First-principles data

| Crystal | Symmetry | System | Theory | Remark | Result |
|---|---|---|---|---|---|
| C9H6AuClN3PS3 | No. 2 | at 4 GPa | rVV10 | - | calculated VBM–CBM gap 2.47 eV |
| Zn4SbP3Cl4 | No. 8 | - | GAM | - | calculated VBM–CBM gap 0.87 eV |
| Zr2PdCu | P4/mmm | - | GGA-PBEsol | - | elastic constant C13 129.7 GPa; elastic constant C33 152.3 GPa; elastic constant C44 41.04 GPa; Poisson's ratio νH in the Hill approximation 0.410; longitudinal wave speed cL in a polycrystal 4.611 km s⁻¹; polycrystalline shear wave velocity 1.804 km s⁻¹ |
| TaMoAuAl5 | No. 25 | - | r²SCAN | - | density of states within about 0.2 eV of the Fermi energy 0.283 states/eV per atom |
| Ru3GaGe2 | No. 194 | - | DFT-LDA | doubtful: it includes the strain energy of another functional's geometry | formation energy per atom 0.03 eV per atom |
| Fe2IrCo2NiGa2 | P-4m2 | - | GGA-PBEsol | - | density of states within about 0.2 eV of the Fermi energy 0.573 states/eV per atom; spin polarization around the Fermi energy -41.34 %; polycrystalline shear modulus in the Voigt-Reuss-Hill approximation 77.91 GPa; Young's modulus E in the Hill approximation 208.5 GPa; elastic constant C11 307.3 GPa; elastic constant C12 125.8 GPa |
| MgMnPt2N | No. 123 | - | LAK | not the ground state | density of states within about 0.2 eV of the Fermi energy 0.299 states/eV per atom; spin polarization around the Fermi energy -21.78 %; max. atomic spin moment ms 3.768 Bohr magnetons |
| Ti6CrCo5 | No. 65 | - | r²SCAN | - | longitudinal wave speed cL in a polycrystal 6.456 km s⁻¹; polycrystalline shear wave velocity 3.603 km s⁻¹; Debye temperature from elastic wave velocities 504.1 K |
| ScCl3 | - | ultrathin sheet | HSEsol | - | calculated lowest direct band-gap energy E_dir 5.419 eV |
| ordered Zr0.75Ti0.25Sb | No. 156 | - | HSE | - | calculated VBM–CBM gap 0.00 eV |
| Cr2Os | Fd-3m | - | RPA@r²SCAN | - | formation energy per atom 0.06 eV per atom |
| Ir21B6Sn2 | No. 225 | at 10 GPa | r²SCAN | - | density of states within about 0.4 eV of the Fermi energy 0.605 states/eV per atom |